1. W-on-In substitutional defect near the amorphous HfO₂/amorphous In₃GaZn₂O₈ heterointerface, d = 0.7 Å from interface 2 into a-In₃GaZn₂O₈, local coordination 6 × O: HISS (remark: one site in one model; shallow levels aren't counted; includes a wider rearrangement of the stack) charge state stable throughout the band gap of amorphous In₃GaZn₂O₈ 3 e